DFT results

Within HISS, a two-dimensional structure of monoclinic ordered WS1.5Te0.5 (space group P2/m, no. 10) (2 layers) is found to have a computed smallest direct gap of 2.019 eV and a hole mass (harmonic mean over directions) of 1.817 m_e.
A two-dimensional structure of monoclinic TaMoSe4 (space group Cm, no. 8) (2 layers) was studied in HSE12s+SOC, where its computed smallest direct gap equals 0.213 eV.
Within r²SCAN, the (100) face of orthorhombic lead tetroxide (space group Pbam, no. 55) (17.0 Å film) is found to have a computed smallest direct gap of 1.788 eV.
The (100) face of tetragonal Ag2GaBO4 (space group I-4, no. 82) (12.1 Å film) was studied in HSE03, where its computed smallest direct gap equals 2.065 eV.
Within HISS, the (110) face of tetragonal Ga2SiSe (space group I-42d, no. 122) (8.0 Å film) is found to have a computed smallest direct gap of 1.946 eV.
ScAgSe2 (space group P212121) was studied in HISS+SOC, where its computed smallest direct gap equals 2.100 eV.
Within HSE, a (010) surface slab of Cd2HgTe3 (about 14 Å thick ({110} on the underlying cubic axes), with S for the outermost Te) is found to have a computed smallest direct gap of 1.317 eV.
The (11-20) surface of CdZn4Se4Te (space group R3m) (8.2 Å film) was studied in HSE, where its computed smallest direct gap equals 2.448 eV.
Within optB88-vdW, monoclinic TaMoReSe6 (space group Cm, no. 8) is found to have a computed smallest direct gap of 0.892 eV.
The (010) face of orthorhombic Sr2Zn3O5 (space group Immm, no. 71) (4.2 Å film) was studied in HSE12s, where its computed smallest direct gap equals 3.614 eV.
Within HISS, the (100) surface of K3H2F (space group Immm) (7.7 Å film) is found to have a computed smallest direct gap of 4.095 eV.
Within HISS, the (11-20) surface of Ba2CdZnO2S2 (space group P3m1) (8.2 Å film) is found to have a computed smallest direct gap of 3.881 eV.
Within HSE, the (010) surface of CaMg5Se6 (space group C2/m) (17.6 Å film) is found to have a computed smallest direct gap of 1.871 eV.
The (010) surface of K2PbSn2Se4 (space group C2/m) (6.2 Å film) was studied in GGA-PBEsol, where its computed smallest direct gap equals 1.013 eV.
Within GGA-PBEsol, the (100) face of orthorhombic lutetium scandate (space group Pnma, no. 62) (11.3 Å film) is found to have a computed smallest direct gap of 3.311 eV.
Within HISS, orthorhombic InGa2Sb3 (space group Cmc2_1, no. 36) is found to have a computed smallest direct gap of 0.753 eV and a hole mass (harmonic mean over directions) of 0.108 m_e.
The (100) face of orthorhombic AgSbS (space group Pnma, no. 62) (6.2 Å film) was studied in HSE, where its computed smallest direct gap equals 1.443 eV.
Within HSE, the (100) surface of TlIn4I5 (space group Immm) (4.8 Å film) is found to have a computed smallest direct gap of 3.351 eV.
Within LDA (VWN), a two-dimensional structure of monoclinic ZrSSe (space group P2/m, no. 10) (4 layers) is found to have a computed smallest direct gap of 0.502 eV.
The (100) face of orthorhombic KHg2AlS4 (space group I222, no. 23) (12.8 Å film) was studied in r²SCAN, where its computed smallest direct gap equals 2.336 eV.
Within GGA-PBEsol, the (11-20) face of rhombohedral ordered Hg0.75Zn0.25Se0.5Te0.5 (space group R3m, no. 160) (6.6 Å film) is found to have a computed smallest direct gap of 0.919 eV.
The (100) face of tetragonal zircon bismuth orthovanadate (3.7 Å film) was studied in HSE, where its computed smallest direct gap equals 4.706 eV.
The (010) face of orthorhombic ordered Ga0.4Al0.6P0.6Sb0.4 (space group Imm2, no. 44) (10.1 Å film) was studied in TASK, where its computed smallest direct gap equals 1.546 eV.
Within HSE, the (100) surface of PbBrI (space group Pnma) (8.7 Å film) is found to have a computed smallest direct gap of 3.439 eV.